{"formula": "CdLaSb₂", "sg": "P4/nmm", "case": "(112) facet", "xc": "r2SCAN+rVV10", "workfunction [eV]": 3.79}
{"formula": "C₅PbTi₆", "sg": "P6₃/mmc", "case": "(0001) facet", "xc": "r²SCAN", "workfunction [eV]": 4.73}
{"formula": "La2InGe2", "sg": "P4/mbm", "case": "(211) surface", "xc": "r2SCAN+rVV10", "workfunction [eV]": 3.45}
{"formula": "PtRuTe4", "sg": "P21/c", "case": "(001) surface", "xc": "r2SCAN+rVV10", "workfunction [eV]": 4.61}
{"formula": "C₆Ti₅V₄", "sg": "P2₁/m", "case": "(101) facet", "xc": "r²SCAN", "workfunction [eV]": 3.80}
{"formula": "Co₂Ge₃Ni", "sg": "Cmmm", "case": "(201) facet", "xc": "r²SCAN", "workfunction [eV]": 4.68}
{"formula": "Cd3Sn", "sg": "Pm-3m", "case": "(111) surface", "xc": "r²SCAN", "workfunction [eV]": 3.96}
{"formula": "CaIrIn4", "sg": "Pmma", "case": "(111) surface", "xc": "r²SCAN", "workfunction [eV]": 3.75}
{"formula": "Ac3AlN", "sg": "Pm-3m", "case": "(110) surface", "xc": "r²SCAN", "workfunction [eV]": 2.37}
{"formula": "Ge₃LaTi", "sg": "P6₃/mmc", "case": "(10-10) facet", "xc": "r²SCAN", "workfunction [eV]": 4.09}
{"formula": "L21 GaNi₂Ti", "case": "(331) facet, ISPIN = 1", "xc": "r²SCAN", "workfunction [eV]": 3.97}
{"formula": "pyrite-type O₂Pt", "case": "(210) facet", "xc": "r²SCAN", "workfunction [eV]": 6.45}
{"formula": "Al₂CCd₂", "sg": "R-3m", "case": "(01-15) facet", "xc": "r²SCAN", "workfunction [eV]": 3.98}
{"formula": "Hf₂IrN₂", "sg": "I4/mmm", "case": "(001) facet", "xc": "r²SCAN", "workfunction [eV]": 2.13}
{"formula": "Ge₄Sc₂Ti₃", "sg": "Pnma", "case": "(010) facet", "xc": "r²SCAN", "workfunction [eV]": 4.84}
{"formula": "Pt₂SnY", "sg": "P6₃/mmc", "case": "(10-13) facet", "xc": "r²SCAN", "workfunction [eV]": 3.86}